Computed values

ωB97M-V//ωB97X-D3(BJ) run on protolysis reaction Ti(CH₃)Cl₃(g) + (CH₃)₂NNH₂(g) → Ti(CH₃N(CH₃)NH)(CH₃)Cl₂(g) + HCl(g) finished: Eckart tunneling correction factor for the highest transition state at 100 °C = 1, Eckart tunneling correction factor for the highest transition state at 200 °C = 1, Eckart tunneling correction factor for the highest transition state at 300 °C = 1, Eckart tunneling correction factor for the highest transition state at 400 °C = 1
ωB97M-V//ωB97X-D3(BJ) run on the gas-phase ligand exchange Ru(C2H5)Cp(CO)2 + BCl3 → RuCpCl(CO)2 + BCl2CH2CH3 finished: Eckart tunneling correction factor for the highest transition state at 100 °C = 1, Eckart tunneling correction factor for the highest transition state at 200 °C = 1, Eckart tunneling correction factor for the highest transition state at 300 °C = 1, Eckart tunneling correction factor for the highest transition state at 400 °C = 1
ωB97M-V//ωB97X-D3(BJ) run on gas-phase proton-transfer reaction MoCl₂F₃ + HF → MoClF₄ + HCl finished: Eckart tunneling correction factor for the highest transition state at 100 °C = 1, Eckart tunneling correction factor for the highest transition state at 200 °C = 1, Eckart tunneling correction factor for the highest transition state at 300 °C = 1, Eckart tunneling correction factor for the highest transition state at 400 °C = 1
ωB97M-V//ωB97X-D3(BJ) run on gas-phase proton-transfer reaction Sn(CH₃)₂Cl₂ + HCl → Sn(CH₃)Cl₃ + CH₄ finished: Eckart tunneling correction factor for the highest transition state at 100 °C = 2.7, Eckart tunneling correction factor for the highest transition state at 200 °C = 1.8, Eckart tunneling correction factor for the highest transition state at 300 °C = 1.5, Eckart tunneling correction factor for the highest transition state at 400 °C = 1.3
ωB97M-V//ωB97X-D3(BJ) run on gas-phase abstraction Mo((CH3)3CN)2(N(CH3)2)2 + CH3 → Mo(CH3C(CH2)(CH3)N)((CH3)3CN)(N(CH3)2)2 + CH4 finished: Eckart tunneling correction factor for the highest transition state at 100 °C = 14, Eckart tunneling correction factor for the highest transition state at 200 °C = 4.5, Eckart tunneling correction factor for the highest transition state at 300 °C = 2.7, Eckart tunneling correction factor for the highest transition state at 400 °C = 2.1
ωB97M-V//ωB97X-D3(BJ) run on the gas-phase oxidative addition Mo(EtCp)2 + H2O → MoH(EtCp)2(OH) finished: Eckart tunneling correction factor for the highest transition state on the singlet pathway at 100 °C = 3.8, Eckart tunneling correction factor for the highest transition state on the singlet pathway at 200 °C = 2.2, Eckart tunneling correction factor for the highest transition state on the singlet pathway at 300 °C = 1.7, Eckart tunneling correction factor for the highest transition state on the singlet pathway at 400 °C = 1.4
ωB97M-V//ωB97X-D3(BJ) run on gas-phase reaction Al(CH3CH(CH3)O)(CH3)2 + SiF(OSiH3)3 → Al(CH3CH(CH3)O)(CH3)F + Si(CH3)(OSiH3)3, second reactant: a molecular model of a fluoride; surface modeled: silica finished: Eckart tunneling correction factor for the highest transition state at 100 °C = 1, Eckart tunneling correction factor for the highest transition state at 200 °C = 1, Eckart tunneling correction factor for the highest transition state at 300 °C = 1, Eckart tunneling correction factor for the highest transition state at 400 °C = 1
ωB97M-V//ωB97X-D3(BJ) run on the gas-phase ligand exchange Ti(N(CH3)2)2Cl2 + Al(CH3)3 → Ti(N(CH3)2)(CH3)Cl2 + Al(N(CH3)2)(CH3)2 finished: Eckart tunneling correction factor for the highest transition state at 100 °C = 1, Eckart tunneling correction factor for the highest transition state at 200 °C = 1, Eckart tunneling correction factor for the highest transition state at 300 °C = 1, Eckart tunneling correction factor for the highest transition state at 400 °C = 1